crystal & system & theory & remark & A_iso(⁶⁹Ga) [MHz] & ⁶⁹Ga anisotropic hyperfine parameter b (A∥ = a + 2b) [MHz] \\
\hline
gallium nitride & iron–vacancy complex (Fe_Ga–V_N), charge 0, spin 2, about Cs symmetry, nucleus: Ga with 4 N at 1.92 to 1.96 Å, 3.16 Å from the atom with the most spin, mean of 4 alike & PBEsol on HSE06 geometries & the isotropic part lacks core polarization & 12.3 & 1.17 \\